Simulation summary

[r2SCAN + T-matrix and Boltzmann transport] ZnInGaO4 (R3m), Sb on In's site, ordered model, charge +2, no free-carrier scattering, 1e20 defects/cm³, averaged over directions (remark: this method missed its lab check on dopants that give free carriers; the defect's scattering is probably a little low; the real, disordered material conducts heat much less well): LTC at 300 K with a 20 nm boundary MFP = 5.28 W/m-K, LTC at 300 K with a 100 nm boundary MFP = 9.29 W/m-K, LTC at 300 K with a 1000 nm boundary MFP = 15.8 W/m-K
[r2SCAN + T-matrix and Boltzmann transport] 4H-carborundum (No. 186), Se_{C} defect, 4H structure, h site of the C sublattice, defect charge +2, scattering by free carriers omitted, mean over directions (remark: this method missed its lab check on dopants that give free carriers; the defect's scattering is probably a little low; rough, as it's largely extrapolated to long waves): 300 K lattice thermal conductivity at a defect density of 1E21 cm-3 = 69.5 W/m-K
[r2SCAN + T-matrix and Boltzmann transport] wurtzite GaN (P63mc), Ni on Ga's site, neutral, 3 unpaired electrons, averaged over directions (remark: this method missed its lab check; leaves out scattering by the defect's spin or reorientation): κ_ph (T = 300 K, n_def = 1 × 10¹⁷ cm⁻³) = 240 W/m-K, 300 K lattice thermal conductivity at a defect density of 1E18 cm-3 = 240 W/m-K, κ_lat(300 K) at a defect concentration of 1×10¹⁹ cm⁻³ = 238 W/m-K, lattice heat conductivity for 1 × 10²⁰ defects per cubic centimetre at 300 K = 219 W/m-K, 300 K lattice thermal conductivity at a defect density of 1E21 cm-3 = 143 W/m-K
[PBEsol (partly with r2SCAN force constants) + T-matrix and Boltzmann transport] zinc-blende indium(III) phosphide (No. 216), O_{P} defect, zero net charge, N↑ − N↓ = 1 (remark: the same calculation in r2SCAN missed its lab check; leaves out scattering by the defect's spin or reorientation): κ_ph (T = 300 K, n_def = 1 × 10¹⁷ cm⁻³) = 51.1 W/m-K, 300 K lattice thermal conductivity at a defect density of 1E18 cm-3 = 50.8 W/m-K, κ_lat(300 K) at a defect concentration of 1×10¹⁹ cm⁻³ = 48.2 W/m-K, lattice heat conductivity for 1 × 10²⁰ defects per cubic centimetre at 300 K = 35.3 W/m-K, 300 K lattice thermal conductivity at a defect density of 1E21 cm-3 = 18.0 W/m-K
[HSE06 (partly with r2SCAN force constants) + T-matrix and Boltzmann transport] c-boron nitride, Mg_{B} defect, charge state +1, 2 unpaired electrons, free-carrier scattering neglected, defect concentration 1 × 10²⁰ cm⁻³ (remark: the same calculation in r2SCAN missed its lab check on dopants that give free carriers; the defect's scattering is probably a little low; leaves out scattering by the defect's spin or reorientation; rough, as its spin state depends on the k-points): LTC at 300 K with a 20 nm boundary MFP = 55.6 W/m-K, LTC at 300 K with a 100 nm boundary MFP = 130 W/m-K, LTC at 300 K with a 1000 nm boundary MFP = 228 W/m-K
[r2SCAN + T-matrix and Boltzmann transport] zinc-blende gallium(III) arsenide (No. 216), Oᵢ defect, charge state -2, free-carrier scattering neglected, defect concentration 1 × 10²⁰ cm⁻³ (remark: this method missed its lab check on dopants that give free carriers; the defect's scattering is probably a little low): LTC at 300 K with the defect modelled as massless and altering only the interatomic force constants = 23.3 W/m-K
[r2SCAN + T-matrix and Boltzmann transport] diamond cubic elemental silicon, Mg_{Si} defect, defects of charge -2, ignoring scattering from mobile carriers (remark: this method missed its lab check on dopants that give free carriers): κ_ph (T = 300 K, n_def = 1 × 10¹⁷ cm⁻³) = 164 W/m-K, 300 K lattice thermal conductivity at a defect density of 1E18 cm-3 = 161 W/m-K, κ_lat(300 K) at a defect concentration of 1×10¹⁹ cm⁻³ = 142 W/m-K, lattice heat conductivity for 1 × 10²⁰ defects per cubic centimetre at 300 K = 89.6 W/m-K, 300 K lattice thermal conductivity at a defect density of 1E21 cm-3 = 36.1 W/m-K
[r2SCAN + T-matrix and Boltzmann transport] cubic indium sesquioxide, Alᵢ defect, defects of charge +3, ignoring scattering from mobile carriers (remark: this method missed its lab check on dopants that give free carriers; the defect's scattering is probably a little low): κ_ph (T = 300 K, n_def = 1 × 10¹⁷ cm⁻³) = 13.4 W/m-K, 300 K lattice thermal conductivity at a defect density of 1E18 cm-3 = 13.3 W/m-K, κ_lat(300 K) at a defect concentration of 1×10¹⁹ cm⁻³ = 12.5 W/m-K, lattice heat conductivity for 1 × 10²⁰ defects per cubic centimetre at 300 K = 8.84 W/m-K